Simulation summary

crystal  symmetry  case  method  remark  result
amorphous In-Ga oxide (In:Ga = 1:1)  -  In atom (bonded to 5 O; 3.52 Å from the defect) at an O vacancy (charge 0; the missing O was bonded to 3 In; nearest metals In at 1.7 Å, In at 1.9 Å, In at 2.6 Å, Ga at 3.4 Å and Ga at 3.5 Å)  LAK on r2SCAN geometries  such values missed their lab check, which had only other elements; a learned potential made the glass  ¹¹⁵In quadrupolar coupling constant C_Q 338 MHz
IrSi  Pnma  interstitial Si  RPBE  the same calculation in r2SCAN missed its lab check on diffusion in compounds; the perfect crystal would probably distort at 0 K; a lower path may exist; the crystal distorts easily, so it may depend on the cell; may not be converged with the cell's size  total activation enthalpy of diffusion along [100], ΔHf + ΔHm, at stoichiometry and 300 °C 4.02 eV
pseudomorphic Rh on Hf(0001)  -  -  RPBE  the same calculation in r2SCAN+rVV10 missed its lab check on wetting; the slab's magnetism may be an artefact  ΔE per atom for adding monolayer 1 from unstrained bulk metal (< 0 for wetting) -1.00 eV; formation energy per atom of monolayer 2 relative to the unstrained bulk metal 1.33 eV; formation energy per atom of monolayer 3 relative to the unstrained bulk metal 0.37 eV; surface energy change Δγ at 1 ML, with the film metal referenced to its bulk -1.76 J m-2; binding energy per atom of the first monolayer relative to free atoms (positive = bound) 5.98 eV; energy per atom to bury the first monolayer beneath the top substrate layer 0.03 eV
cation–anion codoped Pca2₁ HfO2 (La on 6.25% of cation sites, F on 3.12% of anion sites)  -  zero external stress, single Hf30La2O62F2 SQS cell, concerted ferroelectric switching by O migration across the cation layers via Pbcm  r2SCAN+rVV10  not checked against measurements  transition-state energy for polarization switching, relative to the initial polar state 165.8 meV per formula unit; end-point energy difference of the switching path (final minus initial) at fixed dopant arrangement 7.1 meV per formula unit; spontaneous polarization Ps (half the switched charge along c) 67.5 μC/cm²